Simulation summary

Crystal, Functional, Remark, Result
single P atom adsorbed on Rh(110), DFT-PBEsol, the same calculation in r2SCAN+rVV10 missed its lab check on barriers, hopping diffusion barrier in the easiest direction 0.322 eV; hopping diffusion barrier in the second easiest direction 1.265 eV
"lone Co adatom on the Ge-alloyed Ru(0001) surface, with Ge in 25% of top-layer sites", DFT-PBEsol, not checked against measurements; the added element's arrangement is assumed, hopping diffusion barrier in the easiest direction 0.327 eV; barrier for exchange with a surface atom 0.657 eV
single Na atom adsorbed on Al(100), RPBE, the same calculation in r2SCAN+rVV10 missed its lab check on barriers, hopping diffusion barrier in the easiest direction 0.134 eV
isolated Cu adatom on monolayer WS₂ under 1.5% biaxial tensile strain, HSE06//r2SCAN+rVV10, the same calculation in r2SCAN+rVV10 missed its lab check on barriers, hopping diffusion barrier in the easiest direction 0.133 eV
single Ni adatom on Ir(111) with both in-plane lattice constants reduced by 3%, r2SCAN+rVV10, not checked against measurements, hopping diffusion barrier in the easiest direction 0.239 eV
single Co atom adsorbed on a pseudomorphic Ta bilayer on Mo(110), RPBE, not checked against measurements; functionals disagree on its spin; the added element's arrangement is assumed, hopping diffusion barrier in the easiest direction 0.479 eV
single Sn atom adsorbed on Ta(100), r2SCAN+rVV10, this method missed its lab check on barriers, hopping diffusion barrier in the easiest direction 1.751 eV; barrier for exchange with a surface atom 2.257 eV
single adatom of Co on the Cu(100) substrate capped with one pseudomorphic Pd layer, DFT-PBEsol, "not checked against measurements; the adatom is partly embedded, or the surface buckles under it; probably depends on the cell's size; the added element's arrangement is assumed", hopping diffusion barrier in the easiest direction 0.623 eV; barrier for exchange with a surface atom 0.893 eV